{"compound": "amorphous InGaZnO4 (cooled at 3 K/ps)", "system": "O atom (bonded to 1 In and 2 Ga at 1.89 to 2.17 Å), defect-free, quenched sample 3", "method": "LAK on r2SCAN geometries", "remark": "such values missed their lab check; a learned potential made the glass", "quadrupole coupling C_Q of ¹⁷O [MHz]": 4.84}